DFT results

## C-decorated Σ3(112)/[1-10] STGB in fcc-Ir, interstitial, 1.38 solute atoms per nm²
PBEsol + Landauer transport results
remark: the same calculation in r2SCAN missed its lab check on pure metals' clean boundaries; may not be converged
ΔγGB (specific resistance change from the clean GB): -0.023 fΩ m²
area-specific resistance: 0.540 fΩ m²
mean probability of electron backscattering at the interface: 52.1 %
conductance per area from the Landauer formula: 0.9646 ×10¹⁵ S/m²

## V_O near the Si4O5N2/Si(001) interface, 4.8 Å into the amorphous Si4O5N2 from interface 2, at a site bonded to 2 Si
HSE06 results
remark: one site in one model; a metastable level; the carrier is trapped on other atoms nearby; its rebonding leaves an atom further out short of a bond; not converged with the cell's size; this method missed its lab check
mass-weighted atomic displacement on charge capture or emission, ΔQ (+2/+1): 2.6 amu^½ Å

## hydrolytic Si–O cleavage facilitated by aqueous H2PO4⁻ in a SiF3-OSiH3 cluster representing SiO2, 3 further explicit waters, etchant at 1 mol/L, associative path
PBE0-D3(BJ)/SMD//B3LYP-D4 results
remark: this method missed its lab check; another of the molecules may react from a side branch more easily
effective activation Gibbs energy at 25 °C (maximum rise above the lowest preceding minimum, reactants included): 44.6 kJ mol⁻¹
log10 of the Eyring rate constant per bond (s⁻¹) at 25 °C and 1 M etchant: 5.0

## MgZn7Se8 (F-43m, no. 216), substitutional Re on the Mg site, an ordered alloy
DD-RSH-CAM results
remark: spin-orbit coupling matters here, and is left out; less sure for a partly filled d or f shell
(2+/+) CTL above the VBM: 0.82 eV
(2+/+) CTL below the CBM: 2.38 eV
(+/0) CTL above the VBM: 1.59 eV
(+/0) CTL below the CBM: 1.61 eV

## the aqueous cleavage of the Si-O bond of Si(CH=CH2)(CH3)2-OSiH3 (a cluster model of a silylated oxide or low-k film) by HF with H3O⁺, 3 further explicit waters, etchant at 1 mol/L, its parts already together, direct path with no adduct
r2SCAN-D4/SMD//B3LYP-D4 results
remark: this method missed its lab check; the change with temperature is unreliable
common logarithm of the transition-state theory (TST) rate per bond per second with 1 molar pre-associated etchant at 80 °C: -1.1

## product complex (PC) for the ligand exchange MoF6(g) + In(CH3)3(g) → Mo(CH3)F5(g) + In(CH3)2F(g), singlet
ωB97X-D3(BJ) results
ΔS with respect to the free reactants at 298 K and 1 bar: -174.9 J/(mol K)
r_F–In (extra reactant–reactant bond): 2.21 Å
F–In Mayer BO (additional inter-reactant bond): 0.21
overall charge on the first reactant's atoms by Hirshfeld (stockholder) partitioning: -0.36 e

## ML ZrS2/ML Al2Se3 vdW heterostructure (Al2Se3 in the polar α-In2Se3 phase), 1×1 on 1×1 cells, the polar layer strained to fit, as the polar layer's dipole switches from away from ZrS2 to toward it
optB86b-vdW results
remark: not checked against measurements; rough, as the gap is nearly or fully closed; sensitive to the choice of valence shells
ΔE per unit area: -1.51 meV Å⁻²

## BAs (F-43m, no. 216), N_As at the As core of the 90° Shockley partial dislocation, Burgers vector 1/6⟨112⟩, line along ⟨110⟩, glide plane (111), core structure: glide set, with the double-period reconstruction, one defect per 13.5 Å of line
r²SCAN results
remark: this method missed its lab check in Si; the clean dislocation would itself be charged; includes the potential of a charged line, which depends on the cell
binding energy to the dislocation, positive if they attract, Fermi level 46% of the way up the gap, charge -2 at the core and 0 in the bulk: 2.83 eV

## clean bixbyite In2O3(111) surface, C atom (bonded to 3 H and Si; C-Si 1.88 Å; one of 2 alike) of intact adsorbed SiMe3(NMe2), coverage 0.56 per nm²
r2SCAN+rVV10 results
C-H bond distance: 1.09 Å
height above the topmost non-hydrogen atom of the adsorbate-free surface: 4.0 Å

## H2* on Al/Ni-terminated NiAl(110) precovered with 7.5 I*/nm², 0.94 nm² cell
rev-vdW-DF2 results
remark: a rough estimate, and no saddle
ΔE_pen of the molecule through the layer, relative to the free gas-phase molecule: 0.73 eV

## In-Ga-O in the amorphous phase (In:Ga at. ratio 1:2), O atom (bonded to 1 In and 2 Ga; to 2 In and 2 Ga without the defect; 3.95 Å from the defect) at interstitial H (charge -1; as H on metal; nearest metals In at 1.8 Å, In at 2.0 Å, Ga at 2.7 Å, Ga at 2.9 Å and Ga at 3.0 Å)
LAK on r2SCAN geometries results
remark: such values missed their lab check; a learned potential made the glass; usually not the lowest form at this charge
electric quadrupole coupling constant C_Q of the O-17 nucleus: 3.83 MHz

## BN (F-43m), C on B's site next to S on N's site, in its lowest form at each charge
r²SCAN results
remark: not checked against measurements
minimum principal component of the elastic dipole tensor, charge state +1, Fermi level at the valence band maximum (positive for expansion): 19.4 eV
median eigenvalue of Pij for q = +1 and EF = Ev (positive = lattice expansion): 19.4 eV
maximum eigenvalue of the elastic dipole tensor Pij for q = +1 and EF = E_VBM (positive = expansive): 31.7 eV

## TiSi2 (Cmcm, no. 63), Os diffusion by exchange with a vacancy, on Ti's site, paired with a vacancy of Ti, axes a < c < b
RPBE on r2SCAN geometries results
remark: the same calculation in r2SCAN missed its lab check; an upper bound
Q at fixed vacancy concentration: 3.81 eV

## HfB2 (P6/mmm, no. 191), Be_{i} diffusion
optB86b-vdW on r2SCAN geometries results
remark: not checked against measurements; may not be converged with the cell's size
solution energy at the highest saddle point, relative to bulk Be: 7.65 eV

## bare monoclinic HfO2(-111), ligand transfer O* + SiF4 → O-SiF3* + F*, which hands F to a top Hf atom (originally bonded to 6 O), 1.31 nm² cell
r2SCAN+rVV10 results
remark: not checked against measurements; a higher saddle may lie on the way; the saddle covers only a later part of the step
intrinsic barrier from the adsorbed state: 0.12 eV
transition state energy with respect to the separated reactants: -1.95 eV

## GaAs, As monovacancy complexed with substitutional Be on the Ga site, net spin 1 μB at charge +1 and 0 μB at charge 0, in a metastable form at charge +1 and 0
DD-r2SCAN results
remark: one charge is never the lowest (negative U); from an extrapolated curve; such values missed their lab check
lattice relaxation energy in charge state +1, starting from the relaxed structure of charge state 0: 0.68 eV